DFT results

Compound & System & Method & Average transverse effective charge Z*_T of Si [e] & Average transverse effective charge Z*_T of Hf [e] & Average transverse effective charge Z*_T of Zr [e] & Average transverse effective charge Z*_T of O [e] \\
\hline
polar orthorhombic Hf0.75Zr0.25O2 with Si substituting for 6.25% of the cations & no applied stress, one SQS realization with cell contents Hf23Zr7Si2O64 & r²SCAN+rVV10 & 4.38 & 5.21 & 5.27 & -2.58 \\